KLuTa2O7 (potassium lutetium tantalum oxide) (I-4m2, no. 119) by HSE06 => calculated smallest valence-to-conduction band separation at the same k-point 4.42 eV, density 7.68 g/cm³, E_compound − E_competing phases 48 meV per atom